DFT results

BEEF-vdW run on BiIn4 (P-3m1) finished: electronic DOS in a window of about ±0.2 eV centered on the Fermi energy = 0.474 states/eV per atom
rVV10 run on HfS2Te2Zr (Cm) finished: electronic DOS in a window of about ±0.2 eV centered on the Fermi energy = 0.127 states/eV per atom
DFT-PBEsol run on Au3Zn (Cmmm) finished: electronic DOS in a window of about ±0.2 eV centered on the Fermi energy = 0.286 states/eV per atom, mean magnitude of the group velocity on the Fermi surface = 9.554 10⁵ m/s, isotropically averaged Drude plasma energy = 7.475 eV, product of resistivity and electron mean free path, averaged over directions = 10.03 10⁻¹⁶ Ω m²
DFT-PBEsol run on Pd4Ga (Cmmm) finished: electronic DOS in a window of about ±0.2 eV centered on the Fermi energy = 0.544 states/eV per atom, VRH shear modulus G = 50.48 GPa, Hill-averaged Young's modulus = 137.6 GPa, Poisson's ratio (Voigt–Reuss–Hill average) = 0.363, longitudinal wave speed c_L in a polycrystal = 4.702 km s⁻¹, polycrystalline shear wave velocity = 2.179 km s⁻¹
DFT-PBEsol run on CuNiO2 (C2/m) finished: electronic DOS in a window of about ±0.2 eV centered on the Fermi energy = 0.312 states/eV per atom, mean magnitude of the group velocity on the Fermi surface = 2.468 10⁵ m/s, degree of spin polarisation around E_F = 82.99 %, largest local magnetic moment (spin contribution) = 1.097 μ_B
BEEF-vdW run on AgCdSn (I4mm) finished: electronic DOS in a window of about ±0.2 eV centered on the Fermi energy = 0.393 states/eV per atom
DFT (LDA) run on NbZr (Pm-3m) finished: electronic DOS in a window of about ±0.2 eV centered on the Fermi energy = 1.835 states/eV per atom, mean magnitude of the group velocity on the Fermi surface = 4.380 10⁵ m/s
r²SCAN-L run on Mg2Pb3 (R-3m) (remark: doubtful) finished: electronic DOS in a window of about ±0.2 eV centered on the Fermi energy = 0.512 states/eV per atom
optB88-vdW run on 1T-silicon ditelluride, uniaxially strained by +2% along [11-20], zero transverse strain (remark: doubtful) finished: electronic DOS in a window of about ±0.2 eV centered on the Fermi energy = 0.504 states/eV per atom
SCAN+rVV10 run on TaRuIrCo (Pmmm) finished: electronic DOS in a window of about ±0.2 eV centered on the Fermi energy = 0.732 states/eV per atom, mean magnitude of the group velocity on the Fermi surface = 4.224 10⁵ m/s
DFT (r2SCAN) run on Mo2Ta (Cmcm) finished: electronic DOS in a window of about ±0.2 eV centered on the Fermi energy = 0.495 states/eV per atom, isotropically averaged Drude plasma energy = 7.146 eV, product of resistivity and electron mean free path, averaged over directions = 8.130 10⁻¹⁶ Ω m²
r²SCAN+SOC run on Ge3Y2Zn (P-6m2) finished: electronic DOS in a window of about ±0.2 eV centered on the Fermi energy = 0.251 states/eV per atom